Simulation summary

PBEsol predicts that CoNiSn [F-43m] (remark: not the ground state) has a magnetic moment of 0.49 μB per atom.

LDA predicts that PuPd2Si2 [I4/mmm] has a magnetic moment of 0.00 μB per atom.